Computed values

Calculations on an O atom (bonded to 2 Ga and 1 Zn; 3.78 Å from the defect) at an O vacancy (charge +2; the missing O was bonded to 1 In, 1 Ga and 2 Zn; nearest metals Ga at 1.9 Å, In at 2.1 Å, Zn at 2.5 Å, Zn at 2.5 Å and In at 3.7 Å) in InGaZnO4 (amorphous, quench rate = 3 K/ps) with LAK on r2SCAN geometries (remark: such values missed their lab check; a learned potential made the glass) yield a C_Q(¹⁷O) of 5.14 MHz.